DFT results

Within transition-state theory on optB88-vdW//r2SCAN+rVV10, tetrakis(dimethylamido)molybdenum adsorbed on amorphous SiO2 with 4.1 OH per nm² (1.45 nm² cell) (remark: not checked against measurements; one patch of a glass that a learned potential made; the slab has a lower form) is found to have a molecular desorption activation energy from the local Arrhenius slope at 250 °C of 1.50 eV, a base-10 logarithm of the rate constant for desorption of the intact molecule in s⁻¹ at 150 °C of 1.8, a base-10 logarithm of the rate constant for desorption of the intact molecule in s⁻¹ at 250 °C of 5.2, a base-10 logarithm of the rate constant for desorption of the intact molecule in s⁻¹ at 350 °C of 7.5 and a base-10 logarithm of the rate constant for desorption of the intact molecule in s⁻¹ at 450 °C of 9.2.